Calculated properties

Formula  System  Functional  Wiberg bond index between Ca and the ligand's phosphoryl O  Minimum calcium–water Wiberg bond index  WBI_max(Ca–OH₂)
aqueous [Ca(C2H5O7P2)(H2O)6]⁻  distorted capped trigonal prismatic, singlet, ligand bound by 1 phosphoryl O, protonated at alcohol O and phosphoryl O; ligand, in any protonation state: 1-hydroxyethane-1,1-diphosphonate  ωB97M-V/SMD//B3LYP-D4 with no outer waters  0.09  0.05  0.06